Crystal; Symmetry; Functional; Real dielectric function ε1(633 nm); Im(ε) at 633 nm
ScAu7Zn5; Imm2; r2SCAN; -14; 17